At the vdW-DF2 level, NO adsorbed on bare Ru(0001) (coverage 0.99 per nm², intact) shows a shortest bond length between an N atom of the adsorbate and an Ru atom of the surface of 2.09 Å.